DFT results

Task: estimate the PBEsol result for the (110) surface of Ba3Pd2Ge4 (space group C2/m) (11.9 Å film).
Answer: density of states within about 0.2 eV of the Fermi level 0.688 states/eV per atom

Task: estimate the HSE06 result for a (100) film of VRh8 (about 8 Å thick ({110} on the underlying cubic axes)).
Answer: density of states within about 0.2 eV of the Fermi level 0.768 states/eV per atom